Calculated properties

Crystal  Symmetry  System  Method  Remark  Maximum zone-center phonon frequency (no LO-TO splitting) [1/cm]
trigonal Hf₂ZrCN₂  P3m1  +3% uniaxial strain along [11-20]  r2SCAN  without LO-TO splitting  608
tetragonal Cu₄S₃O  I-42m  -  PBEsol  without LO-TO splitting  398